DFT results

[r2SCAN meta-GGA] Mg3PdIn intermetallic, film, in (001) orientation,, slab thickness of about 9 Å, surface indexed in the ordered cell (remark: doubtful): density of states N(E) averaged over approximately EF ± 0.2 eV = 0.542 states/eV per atom
[r2SCAN meta-GGA] ordered In0.5Ga0.5As0.5Sb0.5 (P4mm, #99), (110) facet, 16.1 Å thin film: density of states N(E) averaged over approximately EF ± 0.2 eV = 0.273 states/eV per atom
[GGA-PBEsol] NiAu2CuSn2 (Immm): density of states N(E) averaged over approximately EF ± 0.2 eV = 0.424 states/eV per atom, Voigt–Reuss–Hill shear modulus = 33.76 GPa, Young's modulus (Voigt–Reuss–Hill average) = 92.71 GPa, ν_VRH = 0.373, polycrystalline P-wave velocity = 3.715 km s⁻¹, vt (polycrystal) = 1.672 km s⁻¹
[SG4] SrPt2In3 (Cmcm), (110) surface, 6.7 Å film (remark: doubtful): density of states N(E) averaged over approximately EF ± 0.2 eV = 0.512 states/eV per atom